{"compound": "bare W(110)", "system": "surface W atom (bonded to 10 W, and to Si of the adsorbate; level with the adsorbate-free surface's top heavy atom; W-W 2.65 to 3.28 Å, W-adsorbate Si 2.42 Å) beside reacted SiI4 (split into Si (on W) and 4 × I (on W)), coverage 0.88 per nm²", "method": "RPBE ΔSCF on r2SCAN+rVV10 geometries", "remark": "its lab check passed, but had no case like this; other products may be lower", "BE(W 4f7/2) relative to the Fermi edge with single-line experimental calibration [eV]": 31.01, "W 4f7/2 core-level shift with respect to the substrate line [eV]": -0.38}
{"compound": "(110) surface of molybdenum with a 2×1 superstructure of oxygen in threefold hollows at half-monolayer coverage", "system": "W atom (in Cl4W; bonded to 4 Cl, and to 2 O of the surface) of reacted WCl5 (split into Cl4W (on Mo and O) and Cl (on Mo)), coverage 0.89 × 10¹⁴ cm⁻²", "method": "RPBE ΔSCF on r2SCAN+rVV10 geometries", "remark": "its lab check passed, but had no case like this; its calibration, in a metal, may not carry over; other products may be lower; about the mean of a spin-split line; less sure for a transition metal in a compound", "BE(W 4f7/2) relative to the Fermi edge with single-line experimental calibration [eV]": 32.76}
{"compound": "bare (0001)-oriented ruthenium surface", "system": "W atom (bonded to 4 N, and to Ru of the surface) of intact adsorbed W(NtBu)2(NMe2)2, coverage 0.63 × 10¹⁴ cm⁻²", "method": "RPBE ΔSCF on r2SCAN+rVV10 geometries", "remark": "its lab check passed, but had no case like this; partly dissociated, with a bond stretched by over 18%; its calibration, in a metal, may not carry over; at best metastable, as a reacted form is lower; less sure for a transition metal in a compound", "BE(W 4f7/2) relative to the Fermi edge with single-line experimental calibration [eV]": 32.20}